DFT results

- gaseous Ru(CO)3(N2), name: tricarbonyl(dinitrogen)ruthenium: ωB97X-D3(BJ) Hirshfeld charge on the Ru atom 0.15 e, least positive Hirshfeld charge on one carbonyl ligand -0.09 e, most positive Hirshfeld charge on one carbonyl ligand -0.05 e, Hirshfeld charge on the dinitrogen ligand 0.08 e
- Si(111) with a single hydrogen atom chemisorbed on each first-layer silicon atom, etch step (*Si)SiH2(OH) + HCl(g) → *SiH + SiH2Cl(OH)(g) (HCl breaking the last Si-Si back bond), in-plane cell area of 1.15 nm²: HSE06-D3(BJ)//r²SCAN+rVV10 with a ωB97M-V cluster correction (remark: not checked against measurements) adsorption energy before reaction (negative if bound) -0.30 eV, reaction energy (from the separated reactants to the separated products) -0.79 eV, reaction energy (from the separated reactants to the adsorbed products, before desorption) -1.07 eV, desorption energy of the gaseous product 0.29 eV
- HfO2 (Pca2₁) doped with Ce at 6.25% of the cation sublattice, -2% biaxially strained (001) film, disorder represented by a single Hf30Ce2O64 SQS, concerted polarization flip along the tetragonal pathway: GGA-PBEsol (remark: the same calculation in r2SCAN+rVV10 missed its lab check; real films switch at far lower fields) intrinsic coercive field from the path's steepest slope (forward) 16.5 MV/cm, intrinsic coercive field from the path's steepest slope (backward) 15.9 MV/cm
- SiBr2Cl* on Si-terminated TiSi(210) (cell axes b < c < a): rev-vdW-DF2 (remark: some starts fell apart, so it may be short-lived) shortest bond from adsorbate Si to surface Ti 2.49 Å, shortest bond from adsorbate Br to surface Ti 2.65 Å, Cl-Si bond length within the adsorbate 2.10 Å, Si-Br bond length within the adsorbate 2.47 Å
- gaseous GaH(NEtMe), name: (ethylmethylamido)hydridogallium: ωB97M-V//ωB97X-D3(BJ) (remark: not checked against measurements) vertical ionization energy 7.56 eV, adiabatic ionization energy 6.25 eV, vertical electron affinity 0.76 eV, adiabatic electron affinity 1.37 eV, anion vertical detachment energy 1.72 eV
- adsorbate-free Rh(111), F atom (bonded to 3 Rh of the surface) of the adsorbed product of the step MoF6 → MoF5* + F*, adsorption density 1.01 nm⁻²: PBEsol ΔSCF on r²SCAN+rVV10 geometries (remark: not checked against measurements; the product may have lower forms) core-level F 1s binding-energy shift (relative to F bonded to Mo in gaseous MoF6, after adding the adsorbate-free surface's work function) -4.98 eV
- OSG (SiCOH) with two methyl groups per three Si atoms (modeled as Si27C18O45H54), one Cl2 molecule, in the limiting constriction of one cell, whose centre lies 1.74 Å from the nearest atom of the undistorted network, shortest contact 2.47 Å for Cl···H: transition-state theory on r²SCAN+rVV10 (remark: not checked against measurements; the glass is a bond-switching model; for the intact gas, which may also react with the glass; what the saddle joins is unconfirmed; a lower path may be missing; the top is approximate, as no saddle converged; uncertain by an order of magnitude or more; a real film may be far more permeable) log10 of the permeability in mol/(m s Pa) (that cell's, dilute gas, 200 °C) -19.5, log10 of the permeability in mol/(m s Pa) (that cell's, dilute gas, 400 °C) -18.2
- restructured bare (001) surface of monoclinic HfO2 following uptake of 0.9 HCl per nm², cell area 1.05 nm²: r²SCAN+rVV10 highest occupied level of the slab's upper half (relative to vacuum) -7.79 eV, lowest unoccupied level of the slab's upper half (relative to vacuum) -2.87 eV